crystal & symmetry & theory & result & experiment \\
\hline
RbCaVO$_{4}$ & P2$_{1}$/m & HSE06 & computed lowest direct bandgap 5.68 eV & - \\
SrCu$_{2}$GeS$_{4}$ & I-42m & HSE06 & computed lowest direct bandgap 1.84 eV; computed E$_{g}$ (with SOC) 1.84 eV & SrCu2GeS4 (trigonal): band gap 2.8 eV \\
HfZrO$_{4}$ (HZO) & P2$_{1}$/c & r2SCAN & computed lowest direct bandgap 4.28 eV & - \\
CdBeS2 & Pna21 & HSE06 & computed lowest direct bandgap 3.63 eV & - \\